Calculated properties

compound	theory	log10 of the forward rate constant in s⁻¹ (200 °C)	log10 of the forward rate constant in s⁻¹ (300 °C)	log10 of the forward rate constant in s⁻¹ (400 °C)	log10 of the backward rate constant in s⁻¹ (300 °C, per site at unit coverages)
the reaction CH3C(C)C(CH)O* → CH3C(C)CO* + CH* on Ru(0001)	harmonic transition-state theory on RPBE//rev-vdW-DF2	8.1	9.0	9.6	5.5